Calculated properties

Ti(CH<sub>3</sub>)Cl_ads → Ti(CH<sub>3</sub>)_ads + Cl_ads on aluminum-terminated Al<sub>3</sub>Ti(110); harmonic transition-state theory on r2SCAN+rVV10//rev-vdW-DF2 (remark: the same calculation in rev-vdW-DF2 missed its lab check on barriers; the program warned about an electronic state); log10 of the forward rate constant in s⁻¹ (200 °C) 2.1; log10 of the forward rate constant in s⁻¹ (300 °C) 4.0; log10 of the forward rate constant in s⁻¹ (400 °C) 5.3; log10 of the backward rate constant in s⁻¹ (300 °C, per site at unit coverages) 10.5
splitting of a C6 chain into CCCC and C2 (all adsorbed) on the (321) face of molybdenum, chain-C6: a chain of bare carbon atoms; harmonic transition-state theory on rev-vdW-DF2 (remark: this method missed its lab check on barriers; further bonds break past the saddle); log10 of the forward rate constant in s⁻¹ (200 °C) 8.5; log10 of the forward rate constant in s⁻¹ (300 °C) 9.3; log10 of the forward rate constant in s⁻¹ (400 °C) 9.9; log10 of the backward rate constant in s⁻¹ (300 °C, per site at unit coverages) 3.5
splitting of CHCHCHCCO* into co-products CHCHCH* and CCO* on the (111) face of copper; harmonic transition-state theory on r2SCAN+rVV10//rev-vdW-DF2 (remark: the same calculation in rev-vdW-DF2 missed its lab check on barriers); log10 of the forward rate constant in s⁻¹ (200 °C) 4.8; log10 of the forward rate constant in s⁻¹ (300 °C) 6.2; log10 of the forward rate constant in s⁻¹ (400 °C) 7.2; log10 of the backward rate constant in s⁻¹ (300 °C, per site at unit coverages) 6.3
H<sub>2</sub>* → 2 H* on CH<sub>2</sub>CHCH<sub>2</sub>-precovered Ir(111) (2.9 CH<sub>2</sub>CHCH<sub>2</sub>/nm²), A = 1.03 nm²; harmonic transition-state theory on optB88-vdW//rev-vdW-DF2 (remark: the same calculation in rev-vdW-DF2 missed its lab check on clean surfaces' barriers; the saddle is mainly another motion than the bond's breaking); log10 of the forward rate constant in s⁻¹ (200 °C) 11.3; log10 of the forward rate constant in s⁻¹ (300 °C) 11.5; log10 of the forward rate constant in s⁻¹ (400 °C) 11.7; log10 of the backward rate constant in s⁻¹ (300 °C, per site at unit coverages) 6.0; log10 of the reaction probability per collision from the gas (300 °C, if the layer doesn't block it) -1.2
conversion of Co(CH<sub>3</sub>NC(CH<sub>2</sub>)NCH<sub>3</sub>) to Co plus CH<sub>3</sub>NC(CH<sub>2</sub>)NCH<sub>3</sub> (all adsorbed) on a CoSi<sub>2</sub>(111) slab terminated by Si atoms; harmonic transition-state theory on optB88-vdW//rev-vdW-DF2 (remark: the same calculation in rev-vdW-DF2 missed its lab check on barriers; no saddle was found on the path); log10 of the forward rate constant in s⁻¹ (200 °C) 11.7; log10 of the forward rate constant in s⁻¹ (300 °C) 12.0; log10 of the forward rate constant in s⁻¹ (400 °C) 12.3; log10 of the backward rate constant in s⁻¹ (300 °C, per site at unit coverages) 9.2
reaction Ru(chd)(CO)3* + O* → Ru(cyclo[CH2CHCHCHCHCH])(CO)3* + OH* on Ru(0001) precovered with 5.0 O per nm², 1.59 nm² cell, chd: 1,3-cyclohexadiene; harmonic transition-state theory on optB88-vdW//rev-vdW-DF2 (remark: the same calculation in rev-vdW-DF2 missed its lab check on clean surfaces' barriers; may be too fast, as any rise to the separated fragments isn't counted); log10 of the forward rate constant in s⁻¹ (200 °C, per site at unit coverages) 2.1; log10 of the forward rate constant in s⁻¹ (300 °C, per site at unit coverages) 4.3; log10 of the forward rate constant in s⁻¹ (400 °C, per site at unit coverages) 5.8
surface reaction Al(N(CH<sub>3</sub>)<sub>2</sub>)3F(ads) → Al(N(CH<sub>3</sub>)<sub>2</sub>)3(ads) + F(ads) on RuAl(100) with Al termination; harmonic transition-state theory on optB88-vdW//rev-vdW-DF2 (remark: the same calculation in rev-vdW-DF2 missed its lab check on barriers); log10 of the forward rate constant in s⁻¹ (200 °C) 8.5; log10 of the forward rate constant in s⁻¹ (300 °C) 9.4; log10 of the forward rate constant in s⁻¹ (400 °C) 10.0; log10 of the backward rate constant in s⁻¹ (300 °C, per site at unit coverages) 9.6
formation of BH<sub>2</sub>* and hfac* from BH<sub>2</sub>OC(CF<sub>3</sub>)(CHC(CF<sub>3</sub>)(O))* on the (111) facet of Rh, hfac: hexafluoroacetylacetonate; harmonic transition-state theory on rev-vdW-DF2 (remark: this method missed its lab check on barriers; a bond is so stretched that an adsorbate may be little more than its pieces; the barrier may be far too high, as the path may not begin at the reactant's lowest pose); log10 of the forward rate constant in s⁻¹ (200 °C) 5.2; log10 of the forward rate constant in s⁻¹ (300 °C) 6.5; log10 of the forward rate constant in s⁻¹ (400 °C) 7.5
dissociation of adsorbed CHNH<sub>2</sub> into adsorbed NH<sub>2</sub> and CH on the Si-terminated NbSi<sub>2</sub>(10-12) surface; harmonic transition-state theory on r2SCAN+rVV10//rev-vdW-DF2 (remark: the same calculation in rev-vdW-DF2 missed its lab check on barriers; the surface itself rearranges); log10 of the forward rate constant in s⁻¹ (200 °C) 3.8; log10 of the forward rate constant in s⁻¹ (300 °C) 5.5; log10 of the forward rate constant in s⁻¹ (400 °C) 6.7
the reaction (CH3)3CN* → CH3C(CH2)(CH3)N* + H* on Si-terminated hexagonal MoSi2(10-11); harmonic transition-state theory on r2SCAN+rVV10//rev-vdW-DF2 (remark: the same calculation in rev-vdW-DF2 missed its lab check on barriers; the surface itself rearranges); log10 of the forward rate constant in s⁻¹ (200 °C) -4.7; log10 of the forward rate constant in s⁻¹ (300 °C) -1.8; log10 of the forward rate constant in s⁻¹ (400 °C) 0.4; log10 of the backward rate constant in s⁻¹ (300 °C, per site at unit coverages) -1.1
reaction MoCl* + H* → Mo* + HCl* on Mo/N-terminated β-Mo2N(001); harmonic transition-state theory on rev-vdW-DF2 (remark: this method missed its lab check on barriers); log10 of the forward rate constant in s⁻¹ (200 °C, per site at unit coverages) -18.1; log10 of the forward rate constant in s⁻¹ (300 °C, per site at unit coverages) -12.7; log10 of the forward rate constant in s⁻¹ (400 °C, per site at unit coverages) -8.9; log10 of the backward rate constant in s⁻¹ (300 °C, per site at unit coverages) 7.8
splitting of chemisorbed SiH<sub>3</sub>Br into adsorbed SiH<sub>2</sub>Br and a hydrogen adatom on Si-terminated C54-type TiSi<sub>2</sub>(111); harmonic transition-state theory on rev-vdW-DF2 (remark: this method missed its lab check on barriers; a pose with a barely broken bond is lower; the saddle is mainly another motion than the bond's breaking); log10 of the forward rate constant in s⁻¹ (200 °C) 11.0; log10 of the forward rate constant in s⁻¹ (300 °C) 10.9; log10 of the forward rate constant in s⁻¹ (400 °C) 10.9
reaction Co(iPr-amd)2* → Co(CH3CH(CH2)NC(CH3)NCH(CH3)CH3)(iPr-amd)* + H* on Al/Co-terminated CoAl(110), iPr-amd: N,N'-diisopropylacetamidinate; harmonic transition-state theory on RPBE//rev-vdW-DF2 (remark: the program warned about an electronic state; may be bound too weakly, as this method favours another spin; the reactant is unbound in this method, so this means little); log10 of the forward rate constant in s⁻¹ (200 °C) -4.3; log10 of the forward rate constant in s⁻¹ (300 °C) -1.8; log10 of the forward rate constant in s⁻¹ (400 °C) -0.1
SiH<sub>3</sub>N(CH<sub>3</sub>)<sub>2</sub>(ads) → SiH<sub>2</sub>N(CH<sub>3</sub>)<sub>2</sub>(ads) + H(ads) on NiSi(111) with mixed Ni/Si termination; harmonic transition-state theory on optB88-vdW//rev-vdW-DF2 (remark: the same calculation in rev-vdW-DF2 missed its lab check on barriers; the saddle has no imaginary mode on a rigid slab; it probably has a faster way to split; the saddle is mainly another motion than the bond's breaking); log10 of the forward rate constant in s⁻¹ (200 °C) 11.0; log10 of the forward rate constant in s⁻¹ (300 °C) 11.2; log10 of the forward rate constant in s⁻¹ (400 °C) 11.3; log10 of the backward rate constant in s⁻¹ (300 °C, per site at unit coverages) 1.9; log10 of the reaction probability per collision from the gas (300 °C) 0.0
surface step [Al(C<sub>2</sub>H<sub>5</sub>)(acac)]_ads → [Al(C<sub>2</sub>H<sub>5</sub>)]_ads + [acac]_ads on the Al/Ir-terminated (110) facet of IrAl, acac: acetylacetonate; harmonic transition-state theory on rev-vdW-DF2 (remark: this method missed its lab check on barriers; the saddle has no imaginary mode on a rigid slab; the surface itself rearranges; a much lower path may exist); log10 of the forward rate constant in s⁻¹ (200 °C) -1.3; log10 of the forward rate constant in s⁻¹ (300 °C) 1.3; log10 of the forward rate constant in s⁻¹ (400 °C) 3.1; log10 of the backward rate constant in s⁻¹ (300 °C, per site at unit coverages) 7.5
scission of CH<sub>2</sub>NH<sub>2</sub>* into CHNH<sub>2</sub>* and H* on the (100) face of the δ phase of Ni<sub>2</sub>Si terminated by Ni (axes b < a < c); harmonic transition-state theory on optB88-vdW//rev-vdW-DF2 (remark: the same calculation in rev-vdW-DF2 missed its lab check on barriers); log10 of the forward rate constant in s⁻¹ (200 °C) 5.0; log10 of the forward rate constant in s⁻¹ (300 °C) 6.5; log10 of the forward rate constant in s⁻¹ (400 °C) 7.5; log10 of the backward rate constant in s⁻¹ (300 °C, per site at unit coverages) 9.2
CH<sub>3</sub>CHO(ads) → CH<sub>3</sub>CO(ads) + H(ads) on RhAl(110) with mixed Al/Rh termination; harmonic transition-state theory on r2SCAN+rVV10//rev-vdW-DF2 (remark: the same calculation in rev-vdW-DF2 missed its lab check on barriers); log10 of the forward rate constant in s⁻¹ (200 °C) 10.2; log10 of the forward rate constant in s⁻¹ (300 °C) 10.8; log10 of the forward rate constant in s⁻¹ (400 °C) 11.2; log10 of the backward rate constant in s⁻¹ (300 °C, per site at unit coverages) 4.0; log10 of the reaction probability per collision from the gas (300 °C) 0.0
TaBr<sub>2</sub>* → TaBr* + Br* on the N-terminated ε-TaN(10-11) surface; harmonic transition-state theory on r2SCAN+rVV10//rev-vdW-DF2 (remark: the same calculation in rev-vdW-DF2 missed its lab check on barriers); log10 of the forward rate constant in s⁻¹ (200 °C) 12.7; log10 of the forward rate constant in s⁻¹ (300 °C) 12.7; log10 of the forward rate constant in s⁻¹ (400 °C) 12.7; log10 of the backward rate constant in s⁻¹ (300 °C, per site at unit coverages) 9.0